Computed values

When a neutral Ge vacancy (site 4 of 5) in Ge5Se2Te3 (space group Cm) (30-atom cell, from the pure elements) is calculated with PET-OMAD-S (machine-learned potential), the defect formation energy is 0.26 eV.
When a (101)-oriented surface of Ta5Rh4Pt (space group P4/mmm, no. 123) (5.6 Å film) is calculated with HSE06 hybrid DFT (remark: doubtful: it includes the strain energy of another functional's geometry), the E_surf is 2.82 J m⁻².
We ran DFT (PBEsol) on iron substituting for platinum (site 1 of 2) in La3IrPt2 (space group C2/m, no. 12) (1 in 12) and found that its density of electronic states g(E) within roughly 0.4 eV on either side of the Fermi level is 0.631 states/eV per atom, its spin polarisation in the vicinity of the Fermi level is -7.99 %, its total spin magnetic moment of the cell is 1.095 μB and its maximum local spin moment is 1.818 μB.
We ran DFT-LDA on a (10-10)-cut slab of Cu5Al (about 8 Å thick ({11-20} on the underlying hexagonal axes)) and found that its workfunction is 4.87 eV.
We ran HSE06+D3 on an ultrathin sheet of Bi2Sb4SeTe8 (space group Cm, no. 8) (1 layer) and found that its computed direct band gap is 1.348 eV.
We ran DFT-LDA on silicon substituting for copper in Cu2SnTe3 (space group Cm, no. 8) (1 in 10) and found that its density of electronic states g(E) within roughly 0.4 eV on either side of the Fermi level is 0.385 states/eV per atom.
When In6GaPAs6 (space group Cm, no. 8) is calculated with B3LYP, the computed widest band gap in the vicinity of the Fermi level is 0.429 eV and the computed HOMO-LUMO gap is 0.429 eV.
When MgCo (space group Fd-3m, no. 227) is calculated with PBEsol+DMFT, the largest long-lived d-shell local moment in the paramagnetic state is 0.469 μB and the max. instantaneous d moment is 1.459 μB.
We ran OFR2 on TiMo3S5Se3 (space group Cm, no. 8) and found that its density of electronic states g(E) within roughly 0.4 eV on either side of the Fermi level is 0.316 states/eV per atom.
We ran r2SCAN+D3(BJ) on Pd4Te3SeI8 (space group Cm, no. 8) and found that its volume per atom is 30.3 Å3/atom.
We ran DFT (PBEsol) on the (001) surface of GdP5 (space group P21/m) (5.2 Å film) (remark: doubtful: the cells may differ in a second way, such as a distortion that only some of them made, so their differences needn't come from the stated change) and found that its E_surf is 0.98 J m⁻².
When the (100) surface of GdFe2B2 (space group I4/mmm) (7.2 Å film) is calculated with DFT (PBEsol), the density of electronic states g(E) within roughly 0.2 eV on either side of the Fermi level is 0.681 states/eV per atom, the spin polarisation in the vicinity of the Fermi level is -32.48 % and the maximum local spin moment is 6.937 μB.
When tantalum substituting for cadmium in rock-salt CdO (1 in 16) is calculated with r2SCAN meta-GGA, the unit cell dimension a is 4.750 angstrom, the mean distance between the dopant and its 6 nearest neighbours is 2.020 angstrom and the relative change in volume per atom is 2.865 %.
We ran rVV10 on HgGeTe (space group P3m1, no. 156) and found that its density of electronic states g(E) within roughly 0.4 eV on either side of the Fermi level is 0.161 states/eV per atom, its Voigt–Reuss–Hill shear modulus is 10.03 GPa, its E_Hill is 26.17 GPa, its elastic tensor component C11 is 45.93 GPa, its elastic tensor component C12 is 11.32 GPa and its elastic tensor component C13 is 17.87 GPa.
We ran SG4 on Ag12InAu3 (space group Fmm2, no. 42) (remark: doubtful: it includes the strain energy of another functional's geometry) and found that its Ag3In–Ag3Au mixing energy (Pmmn endmembers as reference) is -2.621 meV atom⁻¹.
When Mn4CoCu7Al4 (space group P-43m, no. 215) is calculated with DFT (PBEsol), the density of electronic states g(E) within roughly 0.4 eV on either side of the Fermi level is 0.460 states/eV per atom, the spin polarisation in the vicinity of the Fermi level is -22.84 %, the maximum local spin moment is 3.205 μB and the MnCo2Al–MnCu2Al mixing energy (Fm-3m endmembers as reference) is 10.88 meV atom⁻¹.
When a neutral rhodium antisite on the manganese site (site 3 of 3) in La2Mn3RhP4 (space group P-4m2, no. 115) (30-atom cell) is calculated with DFT (PBEsol), the density of electronic states g(E) within roughly 0.4 eV on either side of the Fermi level is 0.723 states/eV per atom, the spin polarisation in the vicinity of the Fermi level is -5.07 %, the total spin magnetic moment of the cell is 1.666 μB and the maximum local spin moment is 0.445 μB.
We ran HSE06 hybrid DFT on InAl3As4 (space group P1) and found that its unit cell dimension a is 4.089 angstrom, its cell parameter along the b axis is 7.080 angstrom, its c-axis lattice parameter is 7.088 angstrom, its density is 4.252 g/cm³, its average nearest-neighbor distance is 2.473 angstrom and its As–neighbour distance averaged over the 4 closest atoms is 2.506 angstrom.
When CeSb (space group Fm-3m, no. 225) is calculated with DFT (PBEsol), the unit cell dimension a is 6.264 angstrom. As measured, CeSb (Fm-3m) has a = 6.422 Å (X-ray powder diffraction).
We ran WC on a neutral Si vacancy (site 4 of 4) in Ti4RuNi3Si4 (space group Pm) (24-atom cell) and found that its density of electronic states g(E) within roughly 0.4 eV on either side of the Fermi level is 0.791 states/eV per atom.
When a (110)-oriented surface of TiRuRhZn (space group P4mm, no. 99) (8.6 Å film) is calculated with TM, the density of electronic states g(E) within roughly 0.2 eV on either side of the Fermi level is 0.618 states/eV per atom.
When antimony substituting for selenium in a sheet of ordered SnS1.5Se0.5 (1 in 6) is calculated with HISS (remark: doubtful), the ionisation energy is 6.82 eV.
We ran HSE06 hybrid DFT on KPH (space group P1, no. 1) and found that its computed energy gap is 2.80 eV.
We ran r2SCAN meta-GGA on IrNi3Pd2 (space group Amm2, no. 38) and found that its density of electronic states g(E) within roughly 0.4 eV on either side of the Fermi level is 1.115 states/eV per atom, its spin polarisation in the vicinity of the Fermi level is -48.84 %, its maximum local spin moment is 1.010 μB and its IrNi5–IrPd5 mixing energy (Amm2 endmembers as reference) is 48.51 meV atom⁻¹.